Simulation summary

Crystal, Space group, Functional, Result
rubidium zirconium oxide Rb2ZrO3, "Cmc21, no. 36", r2SCAN, "hole mass in the heaviest direction 38.11 mₑ; holes' distance to the next band at their edge 0.04 eV; electrons' least distance to the next band, among the states near their edge 1.63 eV; holes' least distance to the next band, among the states near their edge 0.00 eV"
Sr-Cd compound SrCd3, "Cmcm, no. 63", "r2SCAN, for the best-conducting or the mean polarisation", energy of the lowest plasmon for the best-conducting or the mean polarisation 8.25 eV